{"compound": "PbTb2Te4", "space_group": "P2/m", "system": "(001) surface", "method": "r2SCAN+rVV10", "remark": "may be polar", "surface energy [J m-2]": 0.68}
{"compound": "orthorhombic Hf2CuN", "space_group": "Cmcm", "system": "neutral nitrogen-site vacancy", "method": "DFT-r2SCAN", "M_tot(with vacancy) − M_tot(pristine) [μB]": 0.00}
{"compound": "Mn5Fe", "space_group": "Cmmm", "system": "(010) surface", "method": "RPBE", "remark": "relaxed again to a b axis 16% longer than its try's", "hydrogen adsorption energy calculated with the RPBE functional [eV]": -0.60, "ΔE_OH* (RPBE) [eV]": -1.02, "difference in adsorption energy (H minus OH) calculated with the RPBE functional [eV]": 0.42}
{"compound": "ZrFeIr", "space_group": "Imma", "method": "DFT-r2SCAN", "K0 [GPa]": 198}
{"compound": "CdSn2As2", "space_group": "R-3m", "method": "r2SCANh", "calculated band gap Eg [eV]": 0.00}
{"compound": "triclinic SbTeS5", "space_group": "P1", "method": "r2SCAN+rVV10", "formation energy [eV/atom]": -0.01}
{"compound": "RhSn2", "space_group": "Cmce", "method": "r2SCAN+rVV10", "net magnetization [μB per atom]": 0.00}
{"compound": "Th3NiSi2", "space_group": "Pnma", "method": "DFT-r2SCAN", "formation energy [eV/atom]": -0.68}
{"compound": "L21 ScNi2Al", "system": "compare: mixture", "method": "RPBE against the same mixture relaxed again", "E_RPBE(compound) − E_RPBE(competing-phase mixture) [meV per atom]": -5}
{"compound": "tetragonal ZnBe3O4", "space_group": "I-42m", "method": "DFT-r2SCAN", "shear modulus μ [GPa]": 115, "E [GPa]": 289}
{"compound": "monoclinic Cu2MoBr6(0 2 1)", "space_group": "C2/m", "method": "r2SCAN+rVV10", "surface energy [J m-2]": 0.27}
{"compound": "monoclinic Ca2Rh3Si5", "space_group": "C2/c", "method": "DFT-r2SCAN", "formation energy [eV/atom]": -0.84}